First-principles data

Co2PtNi2Al5 in #123, (101) facet, 5.5 Å thin film / DFT-HSE06 (remark: doubtful) / vacuum work function 4.16 eV
FeCo2Pt in #99, neutral C interstitial (C_i), cell size N_atoms = 32 / DFT-PBEsol / largest displacement of a host atom 0.168 Å
LaBiTe in #62, neutral vacant Bi site (Va_Bi), cell size N_atoms = 24 / rVV10 / calculated HOMO-LUMO gap 0.000 eV
ScHf2Rh4Zn in R-3m, (10-10) surface, 6.4 Å film / DFT-r2SCAN / surface energy σ 2.06 J/m2